At the PBEsol level, As₂Cd₂KRb in P3̄m1 (fixed RbKCd₂P₂ cell) (remark: without LO-TO splitting) shows a maximum zone-center phonon frequency (no LO-TO splitting) of 232 1/cm.

According to rigid-ion Morse (force field), O₈Zn₂Zr₃ in C2/m (remark: without LO-TO splitting) has a maximum zone-center phonon frequency (no LO-TO splitting) of 801 1/cm.

At the BEEF-vdW level, SnTi₃ in Pm3̄m (remark: without LO-TO splitting) shows a maximum zone-center phonon frequency (no LO-TO splitting) of 238 1/cm.

According to r²SCAN, La₄Zr in R3̄m (under 2 GPa pressure) (remark: without LO-TO splitting) has a maximum zone-center phonon frequency (no LO-TO splitting) of 124 1/cm.

According to r²SCAN, AlAsGa₄Sb₄ in R3m (remark: without LO-TO splitting) has a maximum zone-center phonon frequency (no LO-TO splitting) of 329 1/cm.

According to PBEsol, In2AlBN4 in Amm2 (remark: without LO-TO splitting) has a maximum zone-center phonon frequency (no LO-TO splitting) of 794 1/cm.

At the PET-MAD-S 1.6 (machine-learned potential) level, CsFI in I4/mmm (remark: without LO-TO splitting) shows a maximum zone-center phonon frequency (no LO-TO splitting) of 258 1/cm.

At the HSE06 level, MoNi₅ in Cmmm (under 4 GPa pressure) (remark: without LO-TO splitting) shows a maximum zone-center phonon frequency (no LO-TO splitting) of 284 1/cm.

At the MACE-MPA-0 (machine-learned potential) level, AuInNi in Imma (remark: without LO-TO splitting) shows a maximum zone-center phonon frequency (no LO-TO splitting) of 212 1/cm.

According to HSE06, NbSi₂TaW₂ in Fmm2 (fixed HfTaW₂Si₂ cell) (remark: without LO-TO splitting) has a maximum zone-center phonon frequency (no LO-TO splitting) of 454 1/cm.

According to PET-MAD-S 1.6 (machine-learned potential), AlAs₃In₃P in Pmm2 (remark: without LO-TO splitting) has a maximum zone-center phonon frequency (no LO-TO splitting) of 381 1/cm.

According to HSE06, AsBe₄K₄P₃ in Imm2 (remark: without LO-TO splitting) has a maximum zone-center phonon frequency (no LO-TO splitting) of 631 1/cm.

At the PET-OMat-S (machine-learned potential) level, Al₄Ni₂TaTi in Pmm2 (remark: without LO-TO splitting) shows a maximum zone-center phonon frequency (no LO-TO splitting) of 378 1/cm.

At the PBEsol level, Cu₂HfSe₃ in C2/m (remark: without LO-TO splitting) shows a maximum zone-center phonon frequency (no LO-TO splitting) of 246 1/cm.

According to PET-OMat-S (machine-learned potential), CuSb₃Ta₂ in P4̄m2 (fixed CuZr₂Sb₃ cell) (remark: without LO-TO splitting) has a maximum zone-center phonon frequency (no LO-TO splitting) of 152 1/cm.

According to PBEsol, Mg₂N₄SiSn in I4̄2m (remark: without LO-TO splitting) has a maximum zone-center phonon frequency (no LO-TO splitting) of 772 1/cm.

At the HISS level, Cu₄InNb in F4̄3m (remark: without LO-TO splitting) shows a maximum zone-center phonon frequency (no LO-TO splitting) of 305 1/cm.

According to r²SCAN, I₄Na₂Pb in Cmmm (remark: without LO-TO splitting) has a maximum zone-center phonon frequency (no LO-TO splitting) of 154 1/cm.

At the PBEsol level, Cd₂MgTe₃ in Cmc2₁ (-2.25% strain along [001], no Poisson relaxation) (remark: without LO-TO splitting) shows a maximum zone-center phonon frequency (no LO-TO splitting) of 254 1/cm.

According to r²SCAN, AgAu₃Li₄O₄ in C2/m (remark: without LO-TO splitting) has a maximum zone-center phonon frequency (no LO-TO splitting) of 524 1/cm.

According to PET-OMat-S (machine-learned potential), BaCuIr₂ in R3m ((0001) in-plane biaxial strain of -3.6%) (remark: without LO-TO splitting) has a maximum zone-center phonon frequency (no LO-TO splitting) of 237 1/cm.

At the PET-MAD-S 1.6 (machine-learned potential) level, Rh2PdSb in I4/mmm (remark: without LO-TO splitting) shows a maximum zone-center phonon frequency (no LO-TO splitting) of 211 1/cm.

According to r²SCAN, N₃ScW in P2₁/m (remark: without LO-TO splitting) has a maximum zone-center phonon frequency (no LO-TO splitting) of 971 1/cm.

According to r²SCAN, ordered GaAs₀.₈Sb₀.₂ in R3m (remark: without LO-TO splitting) has a maximum zone-center phonon frequency (no LO-TO splitting) of 271 1/cm.

According to PBEsol, CuZnBi in F-43m (on the lattice of CuSnBi) (remark: without LO-TO splitting) has a maximum zone-center phonon frequency (no LO-TO splitting) of 97 1/cm.

According to CAM-B3LYP, CdAlSbSe in R3m (-3% biaxial strain in the (0001) plane, other dimensions held) (remark: without LO-TO splitting) has a maximum zone-center phonon frequency (no LO-TO splitting) of 366 1/cm.

According to PET-OMAD-S (machine-learned potential), Sn8Si7C in R3m (remark: without LO-TO splitting) has a maximum zone-center phonon frequency (no LO-TO splitting) of 542 1/cm.

According to rVV10, SSnTe₇Zr₃ in P3m1 ((0001) in-plane biaxial strain of -1.2%) (remark: without LO-TO splitting) has a maximum zone-center phonon frequency (no LO-TO splitting) of 257 1/cm.

According to PBEsol, EuIO₄Y₂ in P4/mmm (fixed EuSb₂O₄I cell) (remark: without LO-TO splitting) has a maximum zone-center phonon frequency (no LO-TO splitting) of 550 1/cm.

According to LDA, PtIn2 in Fm-3m (-1.2% biaxial strain in the (111) plane) (remark: without LO-TO splitting) has a maximum zone-center phonon frequency (no LO-TO splitting) of 154 1/cm.

According to PBEsol, β-MnNi (uniaxially strained by +3% along [001]) (remark: without LO-TO splitting) has a maximum zone-center phonon frequency (no LO-TO splitting) of 263 1/cm.

According to HSE06, AlSi₂Y₂ in Immm (remark: without LO-TO splitting) has a maximum zone-center phonon frequency (no LO-TO splitting) of 386 1/cm.